DFT results

We ran r2SCAN+U on monoclinic NiRhO$_{4}$ [P2/m] and found that its spectral width of the hyperbolic regime is 0.00 eV and its interband ε$_{2}$ averaged over 800–2500 nm is 20.